Calculated properties

Task: estimate the LAK on r2SCAN geometries result for a Ga atom (with a share of the trapped electrons; neighbours O at 1.85, 1.86 and 1.88 Å; nearest metal In at 2.69 Å; 1.16 Å from the defect) at an O vacancy (charge 0; the missing O was bonded to 2 In and 1 Ga; nearest metals Ga at 1.2 Å, In at 1.8 Å, In at 2.6 Å, Ga at 3.3 Å and Zn at 3.6 Å) in low-density amorphous structure of InGaZnO4 at 5.53 grams per cubic centimetre (remark: such values missed their lab check; a learned potential made the glass).
Answer: quadrupole coupling C_Q of ⁷¹Ga 10.4 MHz and field-gradient asymmetry η 0.74

Task: estimate the r2SCAN ΔSCF on r2SCAN+rVV10 geometries result for an N atom (in C6H18HfN3; bonded to 2 C and Hf, and to Ru of the surface; one of 2 alike) of the adsorbed product of the step Hf(NMe2)4 → Hf(NMe2)3* + NMe2* on pristine ruthenium (0001) substrate (0.99 nm⁻² coverage) (remark: not checked against measurements; the product may have lower forms).
Answer: core-level N 1s binding-energy shift (relative to N bonded to 2 C and Hf in gaseous Hf(NMe2)4, after adding the adsorbate-free surface's work function) 0.69 eV, initial-state part of the N 1s shift (relative to N bonded to 2 C and Hf in gaseous Hf(NMe2)4, after adding the adsorbate-free surface's work function) 2.96 eV and final-state (screening) part of the N 1s shift (relative to N bonded to 2 C and Hf in gaseous Hf(NMe2)4, after adding the adsorbate-free surface's work function) -2.27 eV

Task: estimate the harmonic transition-state theory on r2SCAN+rVV10//rev-vdW-DF2 result for the reaction CH3CHC* → CH2CHC* + H* on Al-terminated RuAl(100) (remark: the same calculation in rev-vdW-DF2 missed its lab check on barriers).
Answer: log10 of the forward rate constant in s⁻¹ (200 °C) 0.7, log10 of the forward rate constant in s⁻¹ (300 °C) 2.6, log10 of the forward rate constant in s⁻¹ (400 °C) 4.1 and log10 of the backward rate constant in s⁻¹ (300 °C, per site at unit coverages) 3.3

Task: estimate the HSE06 ΔSCF on r2SCAN+rVV10 geometries result for a Hf atom (bonded to 4 Cl, and to 2 O of the surface) of intact adsorbed HfCl4 on amorphous SiO2 surface at a coverage of 4.1 Si-CH3 groups per nm² (0.69 nm⁻² coverage) (remark: not checked against measurements; one small patch, and a learned potential made the glass; at best metastable, as a reacted form is lower; less sure for a transition metal in a compound).
Answer: core-level Hf 4f7/2 binding-energy shift (relative to Hf bonded to 4 Cl in gaseous HfCl4) -2.05 eV

Task: estimate the PBEsol (partly with r2SCAN force constants) + T-matrix and Boltzmann transport result for Al_Ga in alpha-Ga2O3 (1 × 10²⁰ neutral defects per cubic centimeter) (remark: the same calculation in r2SCAN missed its lab check).
Answer: mean phonon-defect scattering rate from the mass change alone (1.5 THz) 0.098 ns⁻¹, mean phonon-defect scattering rate from the mass change alone (2 THz) 0.32 ns⁻¹, mean phonon-defect scattering rate from the mass change alone (3 THz) 1.8 ns⁻¹, mean phonon-defect scattering rate from the mass change alone (4 THz) 9.3 ns⁻¹, mean phonon-defect scattering rate from the mass change alone (6 THz) 34 ns⁻¹ and mean phonon-defect scattering rate from the mass change alone (8 THz) 40 ns⁻¹

Q: What does rev-vdW-DF2//r2SCAN+rVV10 give for the reaction [C6H6N]* + MoOF4 → F* + [C6H6N]MoOF3 at a full inhibitor layer of aniline (bound by aniline + OH* → C6H6N* + H2O; 4.5 per nm²) on amorphous Al2O3 with 7.2 OH per nm² (1.11 nm² cell) (remark: not checked against measurements; one patch of a glass that a learned potential made; the slab has a lower form)?
A: The reaction energy (from the separated reactants to the separated products) is -0.19 eV.

Q: What does r2SCAN give for substitutional Cl (Cl_Lu) in the off-centre configuration in LuSi [Cmcm, no. 63] (remark: not checked against measurements)?
A: The formation energy relative to that of Cl's most stable site (extreme Lu-rich limit, where a native defect costs no energy) is 6.07 eV, the formation energy relative to that of Cl's most stable site (extreme Si-rich limit, where a native defect costs no energy) is 0.00 eV and the formation energy relative to that of Cl's most stable site (chemical potentials midway between their two extremes) is 2.52 eV.

Q: What does r2SCAN+rVV10 give for an M-phase (P21/c) Hf0.5Zr0.5O2 (-111) film with 5 layers of metal ions and vacuum on both sides (alternately stacked Hf and Zr planes, NH replacing O at a coverage of 2 per 44 Å² cell on each face) (remark: not checked against measurements)?
A: The mean bond length in cation layer 1 (counted from the surface, mean of both faces) is 2.143 Å, the mean bond length in cation layer 2 (counted from the surface, mean of both faces) is 2.136 Å and the mean bond length in cation layer 3 (counted from the surface, mean of both faces) is 2.132 Å.

Task: estimate the transition-state theory on r2SCAN+rVV10 result for the reaction EtOH → C2H5O* + H* (by C-H scission; EtOH = ethanol) on clean (0001) surface of cobalt (0.84 nm² periodic slab, gas held at 10 Pa) (remark: this method missed its lab check on sticking probabilities).
Answer: log10 of the prefactor of the reaction from the adsorbed state in s⁻¹ (250 °C) 11.8 and log10 of the rate constant of the reaction from the adsorbed state in s⁻¹ (250 °C) 4.4

Q: What does harmonic transition-state theory on optB88-vdW//rev-vdW-DF2 give for B–Br bond cleavage in adsorbed BBr on Mo(110), leaving B* and Br* (remark: the same calculation in rev-vdW-DF2 missed its lab check on barriers)?
A: The log10 of the forward rate constant in s⁻¹ (200 °C) is 11.1, the log10 of the forward rate constant in s⁻¹ (300 °C) is 11.3, the log10 of the forward rate constant in s⁻¹ (400 °C) is 11.4 and the log10 of the backward rate constant in s⁻¹ (300 °C, per site at unit coverages) is 4.1.

Q: What does B2GP-PLYP-D3(BJ)//ωB97X-D3(BJ) give for the gas-phase dissociation TaCl5(py) → TaCl4(py) + Cl (py: pyridine) (remark: not checked against measurements)?
A: The bond dissociation energy at 0 K is 3.85 eV.

Q: What does r2SCAN+rVV10 give for the reaction Zr-O + HF → Zr-F + H-O of one molecule with one Zr-O bond in amorphous Zr2Al2O7 (at one 2.38 Å bond picked as typical, with the attacked Zr bonded to 7 O, and the leaving O to 1 Al and 3 Zr at angles of 87°, 90° and 129° to the bond, before the molecule comes) (remark: a learned potential made the glass)?
A: The Bader charge of the attacked Zr is 2.66 e and the Bader charge of the leaving O is -1.46 e.

Q: What does r2SCAN+rVV10 give for a top In atom (originally bonded to 6 F) carrying 1 I (the surface has 1 F fewer) on InF3(01-12) (1.17 nm² cell)?
A: The Bader charge of the In atom is 2.08 e, the outward displacement of the In atom is 0.09 Å, the length of the In atom's shortest bond to the surface is 2.07 Å and the number of the In atom's remaining bonds to the surface is 5.

Task: estimate the LC-ωPBE-D3(BJ)/SMD//B3LYP-D4 with no outer waters result for the aqueous conversion of [As(HPO4)(OH)4]⁻ (trigonal bipyramidal, singlet, ligand bound by 1 phosphoryl O, protonated at phosphoryl O) to [AsO(H2PO4)(OH)3]⁻ (trigonal bipyramidal, singlet, ligand bound by 1 phosphoryl O, protonated at phosphoryl O ×2) (balanced by liquid water; ligand, in any protonation state: phosphate) (remark: not checked against measurements).
Answer: standard Gibbs energy change at 25 °C 11.8 kJ/mol

Task: estimate the B2GP-PLYP-D3(BJ)//ωB97X-D3(BJ) result for gaseous Mo(C6H6)(CO) (name: (benzene)(carbonyl)molybdenum) (remark: not checked against measurements).
Answer: vertical ionization energy 6.71 eV, adiabatic ionization energy 6.62 eV, adiabatic electron affinity 0.82 eV and anion vertical detachment energy 1.00 eV

Q: What does r2SCAN give for polar orthorhombic (Pca21) HfO2 with uncompensated vacancies on 1.56% of the O sites ((111) film at 0% biaxial strain, Hf32O63 cell, uniform polarization reversal through the tetragonal structure) (remark: not checked against measurements)?
A: The switching barrier is 82.1 meV per formula unit, the energy of the reversed state relative to the start, with the dopants left in place is 0.0 meV per formula unit and the spontaneous polarization (half the charge switched along c) is 52.7 μC/cm².